compound	symmetry	method	superconducting transition temperature from anisotropic Eliashberg theory [K]	observed
LaTh₂	P-3m1	anisotropic Eliashberg theory in PBEsol	6.5	-
SrRuB	P4/nmm	anisotropic Eliashberg theory in PBEsol	0.6	-
cubic Laves phase CaPd₂	-	anisotropic Eliashberg theory in PBEsol	0.0	-
KBi2	Fd-3m	anisotropic Eliashberg theory in PBEsol	3.1	superconducting temperature 3.58 K
MgTlIn₂	P4/mmm	anisotropic Eliashberg theory in PBEsol	1.9	-
Ba3Au	R-3m	anisotropic Eliashberg theory in PBEsol	0.0	-
Sc₂CuAl₃	R-3m	anisotropic Eliashberg theory in PBEsol	0.0	-
Sc2TlC	R3m	anisotropic Eliashberg theory in PBEsol	0.8	-